DFT results

formula, case, theory, remark, KE of reflected He [eV], fraction of incident energy retained by the reflected He [%], final polar angle of the scattered He atom relative to the surface normal [°], angle between the incoming and outgoing velocity vectors of the reflected helium [°]
bare (100) face of W, "one impact of a neutral 15 eV He atom, incident along the normal, on a line that passes 0.35 Å from W 1.5 Å below the top and 1.87 Å from W 3.1 Å below the top, slab at 0 K", r²SCAN molecular dynamics, "not checked against measurements; one trajectory, not a mean", 13.49, 89.9, 26, 154